Computed values

[HSE06] Mo2Ga3S7 (P-6, No. 174): computed minimum direct band gap = 2.23 eV, computed energy gap including spin-orbit interaction = 2.03 eV